Calculations on TiRhCu2Ni2 [Imm2] with PBEsol yield a bulk modulus B$_{0}$ of 209 GPa.
Calculations on Ca4P2BrCl [I-4] with MACE-MPA-0 (machine-learned potential) yield a bulk modulus B$_{0}$ of 23 GPa.
Calculations on Co$_{3}$Fe$_{2}$Mn$_{5}$ [P4/mmm] with MEAM (force field) yield a bulk modulus B$_{0}$ of 168 GPa.
With PBEsol, we obtain for IrHf [P4/mmm] a bulk modulus B$_{0}$ of 227 GPa.
Calculations on IrPTe [P2$_{1}$/c] with PET-MAD-S 1.6 (machine-learned potential) yield a bulk modulus B$_{0}$ of 139 GPa.
Calculations on In$_{4}$RhLaSi$_{2}$ [P4/mmm] with PBEsol yield a bulk modulus B$_{0}$ of 85 GPa.
Calculations on L21 AlRu$_{2}$Ti with HSE06 yield a bulk modulus B$_{0}$ of 235 GPa.
With PET-OMat-S (machine-learned potential), we obtain for Al$_{4}$SnRhSc [P4/mmm] (lattice fixed to that of ScRhGaAl$_{4}$) a bulk modulus B$_{0}$ of 123 GPa.